formula & case & method & remark & result \\
\hline
gaseous RuO2(SiH3O)2 & - & PBE0-D3(BJ)//ωB97X-D3(BJ) & - & energy of the triplet relative to the singlet 22.8 kJ/mol \\
gaseous PdI2 & - & ωB97M-V//PBE0-D3(BJ) & - & energy of the triplet relative to the singlet 51.6 kJ/mol \\
gaseous RuHCl3 & - & PW6B95-D3(BJ)//ωB97X-D3(BJ) & a ground state's spin is unsure & energy of the triplet relative to the singlet 1.9 kJ/mol \\
gaseous ScCl & - & ωB97M-V//PBE0-D3(BJ) & spin-contaminated; a ground state's spin is unsure & energy of the triplet relative to the singlet 7.0 kJ/mol \\
gaseous RhI3 & - & ωB97M-V//PBE0-D3(BJ) & - & energy of the triplet relative to the singlet 32.4 kJ/mol; energy of the quintet relative to the singlet 56.3 kJ/mol \\
gaseous Ni(SiH2Cl)Cl & - & ωB97M-V//ωB97X-D3(BJ) & a species has a lower, rearranged form & energy of the triplet relative to the singlet 24.0 kJ/mol \\
gaseous Co(NH2NH)(CO)3 & - & ωB97M-V//ωB97X-D3(BJ) & - & energy of the triplet relative to the singlet 24.8 kJ/mol \\
gaseous TaF3 & - & r2SCAN-D4//PBE0-D3(BJ) & - & energy of the triplet relative to the singlet 34.1 kJ/mol \\
gaseous CoH(NH2)(CO)2(NO) & - & PW6B95-D3(BJ)//ωB97X-D3(BJ) & spin-contaminated; a species has a lower, rearranged form & energy of the triplet relative to the singlet 32.3 kJ/mol \\
gaseous Pd(C5Me5)2 & - & PBE0-D3(BJ) & a ground state's spin is unsure & energy of the triplet relative to the singlet 11.9 kJ/mol \\
gaseous Ni(dmamp)2 & dmamp: 1-dimethylamino-2-methyl-2-propoxo & PBE0-D3(BJ) & a ground state's spin is unsure & energy of the triplet relative to the singlet 8.6 kJ/mol \\
gaseous RhCl3 & - & ωB97M-V//ωB97X-D3(BJ) & a ground state's spin is unsure & energy of the triplet relative to the singlet 8.6 kJ/mol; energy of the quintet relative to the singlet 30.4 kJ/mol \\